Computed values

1. Pd2TeSeO6 (space group Cm), -1% uniaxial strain along [010]: rVV10 lattice constant a 8.207 Å, lattice constant b 7.044 Å, lattice constant c 6.468 Å, density 5.697 g/cm³, mean distance to the nearest neighbour 1.884 Å, shortest distance from Se to its first shell of neighbours 1.740 Å
2. Au6PbBi (space group Pmm2): DFT-HSE06 density of states within about 0.2 eV of the Fermi level 0.260 states/eV per atom, shear modulus (Hill average) 15.39 GPa, Young's modulus (Hill average) 43.58 GPa, Poisson's ratio (Hill average) 0.415, longitudinal speed of sound in a polycrystal 2.592 km/s, transverse speed of sound in a polycrystal 0.986 km/s
3. kesterite Cu₂CdGeSe₄ (space group I4̄), lattice parameters set to MgCu₂GeSe₄ values: DFT-HSE06 onset of strong absorption (10 per μm) 2.163 eV, reflectance at 589 nm 27.45 %, refractive index at 589 nm 3.143, extinction coefficient at 589 nm 0.405, refractive index at 193 nm 2.544, extinction coefficient at 193 nm 1.578
4. Li3NbO4 (space group P2/c): DFT-r2SCAN theoretical band gap 4.39 eV
5. D019 WCo3 (space group P63/mmc), +2.4% biaxial strain in the (0001) plane: DFT-PBEsol strain normal to the (0001) plane -1.431 %
6. Na₂SiMoN₄ (space group I4̄), biaxial ε_∥ = +1.5%, (001) plane: DFT-r2SCAN volume 13.7 Å³ per atom
7. ordered Ba₀.₂₅Sr₀.₇₅O₂ (space group Pmm2), under +1.12% shear between [001] and [100]: GW (G₀W₀@PBEsol) theoretical band gap 4.80 eV
8. rhombohedral aluminum carbide, under +1.12% shear between [0001] and [112̄0]: DFT (LDA) hole mass (harmonic mean over directions) 0.770 m_e, energy relative to the unstrained cell 0.481 meV/atom, shear stress 1.219 GPa
9. Zn₂BeMg₂Te₅ (space group I4̄m2): PET-MAD-S 1.6 (machine-learned potential) volume 29.2 Å³ per atom
10. GaAlSc₅N₇ (space group R3m), biaxial ε_∥ = -1.5%, (0001) plane: DFT-HSE06 theoretical band gap 1.15 eV
11. Ba₆SSe₃Te₂ (space group C2/m), biaxial ε_∥ = -1.6%, (100) plane: DFT-HSE06 lattice constant a 20.85 Å, lattice constant b 4.678 Å, lattice constant c 9.391 Å, density 5.018 g/cm³, mean distance to the nearest neighbour 3.272 Å, shortest distance from Ba to its first shell of neighbours 3.229 Å
12. Cd₂GeSe₄ (space group I4̄2m): DFT-HSE06 theoretical smallest direct gap 2.389 eV, hole mass (harmonic mean over directions) 0.747 m_e